Calculated properties

Crystal  Space group  Method  Volume per atom [Å³/atom]
Ca3Ga4Ge4  Immm, no. 71  r2SCAN meta-GGA  21.4
Cr4S8TlV  Cm, no. 8  r2SCAN meta-GGA  18.6